DFT results

Task: estimate the r2SCAN+SOC result for trigonal SrAl₂C₂ (P3̄m1, no. 164).
Answer: hole mass (harmonic mean over directions) 0.459 m_e

Q: What does N12 give for trigonal Pb₃Sn₃S₄Se₂ (P3m1, no. 156) (remark: doubtful: the gap is so narrow that the bands may be inverted)?
A: The hole mass (harmonic mean over directions) is 0.248 m_e.